[HSE06] HfO2 (Pca2_1, orthorhombic), zirconium–carbon complex (Zr_Hf–C_O), charge -1, spin 1/2, on the O site with 4 Hf at a mean 2.18 Å, about C1 symmetry, nucleus: O with 3 Hf at 2.02 to 2.16 Å, 2.84 Å from the atom with the most spin (remark: this charge is never the stable one; the electron may be partly the host's own): PAW-sphere p spin population of the atom = 0.012 electrons
[HSE06] sapphire (Al2O3), zinc–yttrium complex (Zn_Al–Y_Al), charge +1, spin 1, about C1 symmetry, nucleus: O with 3 Al at 1.89 to 2.11 Å, with the most spin: PAW-sphere p spin population of the atom = 0.610 electrons